Simulation summary

At the r2SCAN molecular dynamics level, the recoil ejection of Br from the surface of initially bare amorphous HfO2, then with 7.5 HBr per nm² added (kick along the outward normal to the Br atom, which has no covalent bonds to the surface and lies 2.23 Å below the highest atom, 1.19 nm² cell at 0 K) (remark: not checked against measurements; a learned potential made the glass) shows an estimated kinetic energy remaining in the outward motion of Br once free of the surface, given a recoil of 5.44 eV of 0.28 eV and an estimated kinetic energy remaining in the outward motion of Br once free of the surface, given a recoil of 7.377 eV of 2.18 eV.
According to r2SCAN molecular dynamics, the recoil ejection of Br from the surface of initially bare Ru(0001), then modified (added Br: 1.3 per nm²) (kick along the outward normal to the Br atom, which has 3 Br-Ru bonds to the surface and is outermost, 0.76 nm² cell at 0 K) (remark: not checked against measurements) has an estimated kinetic energy remaining in the outward motion of Br once free of the surface, given a recoil of 3.94 eV of 0.14 eV and an estimated kinetic energy remaining in the outward motion of Br once free of the surface, given a recoil of 5.501 eV of 1.72 eV.